When Sr3NiN3 (Cmcm) is calculated with MACE-MPA-0 (machine-learned potential), the K0 is 60 GPa.
When Hf₅Sb₄ (#87) is calculated with MACE-MPA-0 (machine-learned potential), the K0 is 45 GPa.
We ran r2SCAN+rVV10 on GeO (#62) and found that its K0 is 39 GPa.
When Li₂ReBr₆ (#162) is calculated with rVV10 (remark: not the ground state), the K0 is 18 GPa.
We ran PET-MAD-S 1.6+D3(BJ) (machine-learned potential) on Ba₄SbTe₂Cl (#139) and found that its K0 is 29 GPa.
We ran r²SCAN on SrMg5 (P6/mmm) and found that its K0 is 31 GPa.
We ran PET-OMAD-S (machine-learned potential) on SrSnS₂ (#166) and found that its K0 is 55 GPa.
We ran EAM (force field) on Co₂NiPd (#129) and found that its K0 is 177 GPa.